* HfTi₂Ir₉ [P3̄m1]: rSCAN (remark: doubtful: it includes the strain energy of another functional's geometry) ΔH_mix relative to TiIr₃ (Pm3̄m) and HfIr₃ (Pm3̄m) 9.291 meV atom⁻¹